{"formula": "CdTeMoO6", "case": "freestanding sheet, +1.5% in-plane biaxial strain", "xc": "DFT-LDA", "avg. in-plane σ2D (tension > 0) [N/m]": 2.444}
{"formula": "ordered SnSe0.75S0.25Te", "case": "freestanding sheet, +1% in-plane biaxial strain", "xc": "DFT (PBE)", "avg. in-plane σ2D (tension > 0) [N/m]": 0.652}
{"formula": "Sb2Se2Te", "case": "freestanding sheet, +3% in-plane biaxial strain", "xc": "r2SCAN meta-GGA", "avg. in-plane σ2D (tension > 0) [N/m]": 2.427}
{"formula": "Hf2VSe6", "case": "sheet, +1.2% biaxial strain in its plane", "xc": "DFT (PBEsol)", "avg. in-plane σ2D (tension > 0) [N/m]": 1.351}